DFT results

When Sc4As3Te (P63/mmc) is calculated with r²SCAN, the C_abs/V of a small sphere in water (400–700 nm) is 11 μm²/μm³ and the C_abs/V of a small sphere in water (700–1350 nm) is 7.4 μm²/μm³.